[DFT (LDA)] Sr2CaP4 in Fdd2, (010) surface, 4.3 Å film (remark: doubtful: it includes the strain energy of another functional's geometry): specific surface energy = 0.7 J/m^2
[DFT-r2SCAN] TaV2Fe3 in P4/mmm, (101) surface, 10.7 Å film: work function Φ = 3.9 eV
[DFT (LDA)] Ag₂CdSnS₂Se₂ in Fmm2, No. 42, Br substitutional on S, 1 in 8 (remark: doubtful: it includes the strain energy of another functional's geometry): substitution energy = 0.2 eV
[optPBE-vdW] SrPdNiAl₅ in Imm2, No. 44: electronic density of states near the Fermi level (within about 0.2 eV) = 0.333 states/eV per atom
[DFT-HSE06] In₂PAs in P3m1, No. 156, Si substitutional on P (site 3 of 4), 1 in 12: theoretical maximum gap around the Fermi energy = 0.691 eV, theoretical HOMO-LUMO gap = 0.000 eV
[DFT-PBEsol] USbBi in P4/nmm, No. 129, Pb substitutional on Sb, 1 in 8: electronic density of states near the Fermi level (within about 0.4 eV) = 2.304 states/eV per atom, DOS spin polarization near EF = 1.62 %, M_tot per cell = 0.355 μB, maximum local spin moment = 1.987 μB
[DFT-r2SCAN] L10 titanium aluminide, Ge substitutional on Al, 1 in 16: cell length a = 2.812 Å, lattice constant c = 4.044 Å, average distance from the impurity site to the 12 nearest atoms = 2.821 Å, volumetric strain based on volume per atom = -0.401 %
[DFT-r2SCAN] Sr₃LaMgIn₃ in R3m, No. 160: electronic density of states near the Fermi level (within about 0.4 eV) = 0.610 states/eV per atom, excess enthalpy over a mechanical mixture of R-3m La₄MgIn₃ and R-3m Sr₄MgIn₃ = 11.60 meV atom⁻¹
[DFT-r2SCAN] chalcopyrite CuTlS₂, neutral Tl-on-S antisite, 32-atom cell, from the pure elements: E_f = 0.9 eV
[SG4] Sc₄Pd₂AgGa in R-3m, No. 166, neutral Ag-on-Sc antisite (14-fold site), 32-atom cell: electronic density of states near the Fermi level (within about 0.4 eV) = 0.698 states/eV per atom
[DFT-HSE06] Ca₂Pt₃CuGa₄ in P-4m2, No. 115, neutral Ga-on-Pt antisite (4-fold site), 30-atom cell, from the pure elements (remark: doubtful: it includes the strain energy of another functional's geometry): E_f = 1.2 eV
[PBEsol+D3] Ba₂CaB₂S₆(1 0 0) slab in C2/m, No. 12, 14.9 Å film: theoretical VBM–CBM gap = 1.9 eV
[MS1] MgTi₄InN₂ in P-6m2, No. 187, P substitutional on N, 1 in 8: electronic density of states near the Fermi level (within about 0.4 eV) = 0.527 states/eV per atom
[DFT-r2SCAN] Ag₂ZnIn in I4/mmm, No. 139: volume = 18 Å³ per atom
[DFT-PBEsol] RuIr₂Cu₂Al₄ in I-4m2, No. 119: electronic density of states near the Fermi level (within about 0.2 eV) = 0.721 states/eV per atom, GH = 24.14 GPa, isotropic Young's modulus in the Voigt–Reuss–Hill (VRH) scheme = 68.74 GPa, elastic modulus C11 = 186.7 GPa, elastic modulus C12 = 123.2 GPa, elastic modulus C13 = 134.6 GPa
[DFT-r2SCAN] W₂S₂SeTe in Cm, No. 8, 2D form, 1 layer: mh* (harmonic average over directions) = 0.452 m_0
[DFT-r2SCAN] TaWMoN₃ in P3, No. 143, Ru substitutional on Mo, 1 in 6: electronic density of states near the Fermi level (within about 0.4 eV) = 0.482 states/eV per atom
[DFT (LDA)] KNa₂YCl₆ in R3, No. 146 (remark: doubtful: it includes the strain energy of another functional's geometry): formation energy per atom = -2.2 eV per atom
[rSCAN] zinc telluride in R-3m, No. 166, 2D form, 2 layers: average electron effective mass = 0.11 m_0
[PBEsol+D3] InAlP₂ in Pm, No. 6, Se substitutional on P (site 1 of 6), 1 in 12 (remark: doubtful: it includes the strain energy of another functional's geometry): substitution energy = 0.4 eV
[MS0] CaRh₂GaSi(1 0 0) slab in I4mm, No. 107, 8.2 Å film (remark: doubtful: it includes the strain energy of another functional's geometry): specific surface energy = 1.8 J/m^2
[SevenNet-l3i5 (machine-learned potential)] NaRuBi₂O₆(0 0 1) slab in P2₁/c, No. 14, 12.0 Å film (remark: not the ground state): specific surface energy = 0.6 J/m^2
[DFT-r2SCAN] CoPtNi₆ in P-6m2, No. 187, neutral Pt-on-Ni antisite (site 1 of 2), 24-atom cell, from the pure elements: E_f = -0.1 eV
[DFT-PBEsol] YbNi₂AsP in Fmm2, No. 42 (remark: doubtful: it relaxed to a cell whose proportions differ from the given one's by over 8%): volume = 14 Å³ per atom